cubic Sc₂O₃, Mg-on-Sc substitution (Mg(Sc)), on the Sc site with 6 O neighbours at a mean 2.12 Å, net spin 2 μB at charge +1 and 1 μB at charge 0 by HSE06 (remark: the same atoms are lower as another defect; such energies were too low in their lab check) => vertical photoluminescence energy for electron capture at charge +1 3.83 eV, vertical optical transition energy for hole ionization at q = +1 1.88 eV
sinoite (Si₂N₂O), N-on-O antisite (N(O)), net spin 1 μB at charge 0 and 0 μB at charge -1 by HISS (remark: such values missed their lab check) => vertical photoluminescence energy for electron capture at charge 0 3.58 eV, vertical photoionization energy for electron emission from charge state -1 5.91 eV, vertical luminescence energy for valence-band hole capture, initial defect charge -1 1.52 eV, vertical optical transition energy for hole ionization at q = 0 3.85 eV
baddeleyite-type HfO₂, H interstitial next to a Sn-on-Hf substitution (Hᵢ–Sn(Hf)), net spin 0 μB at charge -1 and 1 μB at charge -2, in a metastable form at charge -1 by r2SCAN (remark: one charge is never the lowest (negative U); the pair isn't bound at some charges; the host also self-traps holes; such energies were too low in their lab check) => vertical luminescence energy for valence-band hole capture, initial defect charge -2 2.89 eV
zinc-blende GaAs (F-43m), F on As's site, net spin 1 μB at charge +1 and 0 μB at charge 0 by r2SCAN (remark: one charge is never the lowest (negative U); it has rearranged away from the named sites; such energies were too low in their lab check) => vertical photoluminescence energy for electron capture at charge +1 0.10 eV, vertical optical transition energy for hole ionization at q = +1 0.86 eV
alpha-Al₂O₃, Hg-on-Al substitution (Hg(Al)), net spin 1 μB at charge 0 and 0 μB at charge -1 by r2SCAN (remark: such energies were too low in their lab check) => vertical photoluminescence energy for electron capture at charge 0 4.70 eV, vertical photoionization energy for electron emission from charge state -1 6.70 eV, vertical luminescence energy for valence-band hole capture, initial defect charge -1 0.45 eV, vertical optical transition energy for hole ionization at q = 0 2.45 eV
bixbyite In₂O₃ (Ia3̄), H interstitial next to a C-on-O substitution (Hᵢ–C(O)), net spin 1 μB at charge 0 and 0 μB at charge -1 by r2SCAN (remark: one charge is never the lowest (negative U); the host also self-traps holes; such energies were too low in their lab check) => vertical luminescence energy for valence-band hole capture, initial defect charge -1 0.91 eV
beta-Si₃N₄, H interstitial next to a Ti-on-Si substitution (Hᵢ–Ti(Si)), net spin 1 μB at charge 0 and 0 μB at charge -1, in a metastable form at charge -1 by DD-r2SCAN (remark: a lower electronic state was found; such values missed their lab check) => vertical photoluminescence energy for electron capture at charge 0 0.36 eV, vertical photoionization energy for electron emission from charge state -1 2.47 eV, vertical luminescence energy for valence-band hole capture, initial defect charge -1 4.48 eV, vertical optical transition energy for hole ionization at q = 0 6.59 eV
InP, Nb-on-In substitution (Nb(In)), net spin 1 μB at charge +1 and 2 μB at charge 0 by HSE06 (remark: such energies were too low in their lab check) => vertical photoluminescence energy for electron capture at charge +1 0.58 eV, vertical photoionization energy for electron emission from charge state 0 0.87 eV, vertical luminescence energy for valence-band hole capture, initial defect charge 0 0.48 eV, vertical optical transition energy for hole ionization at q = +1 0.77 eV
cubic diamond (C), S-vacancy complex (V(C)–S(C)), net spin 1 μB at charge -1 and 0 μB at charge -2 by HSE06 (remark: such energies were too low in their lab check) => vertical photoluminescence energy for electron capture at charge -1 0.51 eV, vertical photoionization energy for electron emission from charge state -2 0.87 eV, vertical luminescence energy for valence-band hole capture, initial defect charge -2 4.42 eV, vertical optical transition energy for hole ionization at q = -1 4.79 eV
Si, Cr interstitial next to Al on a lattice site (Crᵢ–Al(Si)), net spin 4 μB at charge +1 and 5 μB at charge 0 by DD-r2SCAN (remark: such values missed their lab check) => vertical photoluminescence energy for electron capture at charge +1 0.82 eV, vertical photoionization energy for electron emission from charge state 0 0.94 eV, vertical luminescence energy for valence-band hole capture, initial defect charge 0 0.21 eV, vertical optical transition energy for hole ionization at q = +1 0.33 eV
ZrHfO₄ (Pc), N-on-O substitution (N(O)), on the O site with 2 Hf + 2 Zr neighbours at a mean 2.19 Å, net spin 1 μB at charge +4 and 0 μB at charge +3 by HISS (remark: it has rearranged away from the named sites; one charge is never the lowest (negative U); the host also self-traps holes; such values missed their lab check) => vertical luminescence energy for valence-band hole capture, initial defect charge +3 0.12 eV, vertical optical transition energy for hole ionization at q = +4 3.26 eV
InGaZnO4 (P2/m), W on In's site next to a vacancy of Zn, with its cations ordered, on the In site with 6 O neighbours at a mean 2.19 Å, net spin 1 μB at charge +2 and 0 μB at charge +1 by r2SCAN (remark: one charge would lose its carrier to a band; such energies were too low in their lab check) => vertical photoluminescence energy for electron capture at charge +2 1.62 eV, vertical optical transition energy for hole ionization at q = +2 0.17 eV
AlN, H interstitial next to a Sc-on-Al substitution (Hᵢ–Sc(Al)), net spin 0 μB at charge +1 and 1 μB at charge 0, in a metastable form at charge 0 by HISS (remark: one charge is never the lowest (negative U); such values missed their lab check) => vertical photoluminescence energy for electron capture at charge +1 0.36 eV, vertical photoionization energy for electron emission from charge state 0 2.48 eV, vertical luminescence energy for valence-band hole capture, initial defect charge 0 4.13 eV, vertical optical transition energy for hole ionization at q = +1 6.26 eV
rhombohedral AlLaO₃, Ni-on-Al substitution (Ni(Al)), net spin 0 μB at charge +1 and 1 μB at charge 0 by r2SCAN (remark: such energies were too low in their lab check) => vertical photoluminescence energy for electron capture at charge +1 2.28 eV, vertical photoionization energy for electron emission from charge state 0 4.25 eV, vertical luminescence energy for valence-band hole capture, initial defect charge 0 0.14 eV, vertical optical transition energy for hole ionization at q = +1 2.11 eV
β-Ga₂O₃ (C2/m), Ti-on-Ga substitution (Ti(Ga)), on the Ga site with 6 O neighbours at a mean 2.00 Å, net spin 0 μB at charge +1 and 1 μB at charge 0 by DD-r2SCAN (remark: the host also self-traps holes; such values missed their lab check) => vertical luminescence energy for valence-band hole capture, initial defect charge 0 2.86 eV, vertical optical transition energy for hole ionization at q = +1 5.16 eV
4H-SiC, F interstitial next to a Mg-on-Si substitution (Fᵢ–Mg(Si)), on the quasi-cubic site of Si, net spin 1 μB at charge 0 and 0 μB at charge -1 by HSE06 (remark: such energies were too low in their lab check) => vertical photoluminescence energy for electron capture at charge 0 1.55 eV, vertical photoionization energy for electron emission from charge state -1 2.47 eV, vertical luminescence energy for valence-band hole capture, initial defect charge -1 0.67 eV, vertical optical transition energy for hole ionization at q = 0 1.59 eV